Q: What does RPBE//rev-vdW-DF2 give for the reaction CH2OH* → CH2* + OH* on Mo(111)?
A: The activation barrier from the adsorbed reactant is 0.35 eV.

Q: What does rev-vdW-DF2 give for the dissociation of adsorbed COH to adsorbed OH and C on the Rh(111) surface with atomic oxygen preadsorbed at a coverage of 6.0 nm⁻² (1.01 nm² cell) (remark: this method missed its lab check on clean surfaces' barriers)?
A: The activation barrier from the adsorbed reactant is 1.94 eV, the reverse activation barrier from the separately adsorbed products is 0.81 eV and the energy of the transition state less that on the clean surface, both relative to the gas is 0.40 eV.

Task: estimate the optB88-vdW//rev-vdW-DF2 result for the elementary step Rh(CH<sub>2</sub>CHCH<sub>2</sub>)<sub>2</sub>(CH<sub>2</sub>CHCH)* → Rh(CH<sub>2</sub>CHCH<sub>2</sub>)<sub>2</sub>* + CH<sub>2</sub>CHCH* on RhAl(110) with mixed Al/Rh termination (remark: the same calculation in rev-vdW-DF2 missed its lab check).
Answer: activation barrier from the adsorbed reactant 0.48 eV

Task: estimate the RPBE//rev-vdW-DF2 result for the bond scission of adsorbed CH<sub>3</sub>C(O)CHC(CH<sub>2</sub>)O that gives CH<sub>2</sub>C(O)CHC(CH<sub>2</sub>)O* and H* on ruthenium (0001).
Answer: activation barrier from the adsorbed reactant 0.27 eV

Q: What does r²SCAN+rVV10//rev-vdW-DF2 give for the reaction Ti(N(CH3)2)2NCl* → Ti(N(CH3)2)2Cl* + N* on N/Ti-terminated TiN(100) (remark: the same calculation in rev-vdW-DF2 missed its lab check)?
A: The activation barrier from the adsorbed reactant is 3.21 eV.

Q: What does optB88-vdW//rev-vdW-DF2 give for the reaction SiFI2* → SiI2* + F* on Si-terminated tetragonal MoSi2(112) (remark: the same calculation in rev-vdW-DF2 missed its lab check; only an estimate, as no saddle converged)?
A: The activation barrier from the adsorbed reactant is 0.47 eV.

Q: What does rev-vdW-DF2 give for the reaction AlI* → Al* + I* on Al-terminated θ-CuAl2(001) (remark: this method missed its lab check)?
A: The activation barrier from the adsorbed reactant is 0.07 eV and the energy of the transition state relative to the gas-phase reactant is -1.85 eV.

Task: estimate the r²SCAN+rVV10//rev-vdW-DF2 result for the reaction NbI4* → NbI3* + I* on Si-terminated NbSi2(10-12) (remark: the same calculation in rev-vdW-DF2 missed its lab check; the surface itself rearranges).
Answer: activation barrier from the adsorbed reactant 0.26 eV

Q: What does optB88-vdW//rev-vdW-DF2 give for the elementary step CH<sub>3</sub>C(CH<sub>2</sub>)NH<sub>2</sub>* + * → CH<sub>3</sub>C(CH<sub>2</sub>)NH* + H* on NiSi<sub>2</sub>(111) with Si termination (remark: the same calculation in rev-vdW-DF2 missed its lab check)?
A: The activation barrier from the adsorbed reactant is 0.59 eV and the energy of the transition state relative to the gas-phase reactant is -0.56 eV.

Q: What does RPBE//rev-vdW-DF2 give for the loss of one H atom from adsorbed CH<sub>3</sub>CH(CH<sub>2</sub>)CH<sub>3</sub> to the Al/Ni-terminated NiAl(110) surface, leaving CH<sub>3</sub>C(CH<sub>2</sub>)CH<sub>3</sub>* and H*?
A: The activation barrier from the adsorbed reactant is 0.74 eV.

Q: What does RPBE//rev-vdW-DF2 give for the dissociation of Mo(NH<sub>3</sub>)(CO)* into Mo(CO)* and NH<sub>3</sub>* on Mo/N-terminated β-Mo<sub>2</sub>N(001)?
A: The activation barrier from the adsorbed reactant is 1.22 eV.

Task: estimate the rev-vdW-DF2 result for the reaction BH2* → BH* + H* on Ir(211) (remark: this method missed its lab check).
Answer: activation barrier from the adsorbed reactant 0.04 eV

Q: What does r²SCAN+rVV10//rev-vdW-DF2 give for the fragmentation of surface-bound Co(CO)<sub>3</sub> into surface-bound Co(CO)<sub>2</sub> and CO on silicon-terminated CoSi<sub>2</sub>(111) with 16.1 predeposited silicon atoms per square nanometer (1.12 nm² cell) (remark: the same calculation in rev-vdW-DF2 missed its lab check on clean surfaces' barriers)?
A: The activation barrier from the adsorbed reactant is 0.26 eV and the reverse activation barrier from the separately adsorbed products is 0.38 eV.

Task: estimate the RPBE//rev-vdW-DF2 result for Rh(PF<sub>3</sub>)<sub>2</sub>* decomposition to Rh(PF<sub>3</sub>)* + PF<sub>3</sub>* on an Si-terminated MnP-type RhSi(011) slab with axes labelled so that b < a < c.
Answer: activation barrier from the adsorbed reactant 1.44 eV

Task: estimate the r²SCAN+rVV10//rev-vdW-DF2 result for the reaction CH2CCH* → CH2C* + CH* on Cu(111) (remark: the same calculation in rev-vdW-DF2 missed its lab check).
Answer: activation barrier from the adsorbed reactant 1.64 eV

Task: estimate the optB88-vdW//rev-vdW-DF2 result for the reaction C6H6* → CHCHCHCHCHCH* on Co(0001) (remark: the same calculation in rev-vdW-DF2 missed its lab check).
Answer: activation barrier from the adsorbed reactant 0.99 eV and energy of the transition state relative to the gas-phase reactant -0.43 eV